First-principles data

BaRuCoO5 in C2/c, (110) surface, 10.4 Å film; hybrid DFT (HSE06) (remark: doubtful); total magnetic moment per atom 0.12 μB per atom